Calculated properties

1. indium scandium aluminum nitride (InScAl2N4) (I-4m2, No. 119): r²SCAN (remark: doubtful) hole mass (harmonic mean over directions) 0.596 m_e
2. HgI (I4/mmm), at 0.5 GPa: LDA hole mass (harmonic mean over directions) 0.458 m_e
3. calcium zinc oxide (Ca3ZnO4) (Amm2, No. 38): LDA (remark: doubtful) hole mass (harmonic mean over directions) 4.809 m_e
4. C14H6Mn2O6 (P-1, No. 2): r2SCAN+D3(BJ) (remark: doubtful) hole mass (harmonic mean over directions) 8.903 m_e
5. SnSbSe (Pnna, No. 52): rev-vdW-DF2 (remark: doubtful) hole mass (harmonic mean over directions) 0.368 m_e
6. Si3GeS8 (I-42m, No. 121): r2SCAN+D3(BJ) hole mass (harmonic mean over directions) 0.917 m_e
7. C4H4O2 (P2_1, No. 4): rVV10 (remark: doubtful) hole mass (harmonic mean over directions) 3.206 m_e
8. C7H4I2Se (P2_1/m, No. 11): r2SCAN+D3(BJ) (remark: doubtful) hole mass (harmonic mean over directions) 1.456 m_e
9. orthorhombic KAlO2, (001) biaxial strain, ε = +0.8%: r2SCAN+rVV10 (remark: doubtful) hole mass (harmonic mean over directions) 4.208 m_e
10. CaTlInPbBr6 (R3, No. 146): r²SCAN hole mass (harmonic mean over directions) 4.301 m_e
11. C2H7N3O2 (P-1, No. 2), under 4 GPa pressure: r2SCAN+D3(BJ) (remark: doubtful) hole mass (harmonic mean over directions) 2.650 m_e
12. C9H7N5 (P-1, No. 2), under 1.5 GPa pressure: r2SCAN+D3(BJ) (remark: doubtful) hole mass (harmonic mean over directions) 3.289 m_e